Simulation summary

Crystal  System  Functional  Remark  Lowest single-hop barrier (charge 0, the vacancy moves) [eV]
vacant O site in amorphous InGaZnO$_{4}$ (270 K/ps quench)  average over sites  DD-PBE0  a learned potential made the glass; not checked against measurements; in r2SCAN it would probably ionise first at most sites; a larger cell would probably lower r2SCAN's barrier at most sites  1.65